Calculated properties

At the r2SCAN+rVV10 level, RbAgMnSe2 in Cmme shows an E_above_hull of 10 meV/atom, a cohesive energy (E$_{coh}$) of 3.49 eV/atom and a ρ$_{calc}$ of 5.06 g/cm^3.